Computed values

alpha-MoB2 in P6/mmm by r²SCAN+rVV10 -> DOS within ~0.4 eV of E_F 0.481 states/eV per atom
BaPd5 in P6/mmm, Cd substituting for Pd (6-fold site), 1 in 30 by HSE12 -> DOS within ~0.4 eV of E_F 0.489 states/eV per atom